Simulation summary

La2YGa2Al3O12 (I41/acd) by r2SCAN meta-GGA -> B0 172 GPa
MgGe3Se4 (R3) by B3LYP -> total magnetic moment per atom 0.00 Bohr magnetons per atom
Be2B2O5 (Cm), temperature: 300 by HSE06 hybrid DFT -> phonon thermal conductivity in the direction of highest conductivity at 300 K from HSE06 Boltzmann transport calculations 189.86 W/(m K), κL,avg (300 K, isotopically pure, BTE, HSE06) 113.20 W/(m K), four-phonon scattering fraction for heat-carrying phonons at 300 K (BTE, HSE06) 2.0 %, phonon mean free path at 50% cumulative lattice thermal conductivity at 300 K (BTE, HSE06) 128.2 nm, lattice thermal conductivity along the a axis at 300 K from the Boltzmann transport equation with HSE06 80.09 W/(m K), b-axis lattice thermal conductivity at 300 K (HSE06, phonon BTE) 189.86 W/(m K)
CsTaB2O6 (Pmn21) by HSE06 hybrid DFT -> calculated smallest valence-to-conduction band separation at the same k-point 5.27 eV, calculated band gap including spin-orbit coupling 4.93 eV